Calculated properties

r2SCAN+rVV10 gives CoNi$_{3}$ [I4/mmm] a magnetization M of 1.03 μ_B/atom. When Co0.25Ni0.75 (alloy, Fm-3m) is measured, the saturation moment per atom is 0.89 μB. MS-B86bl predicts that RbCrI$_{3}$ [C2/m] has a magnetization M of 0.80 μ_B/atom.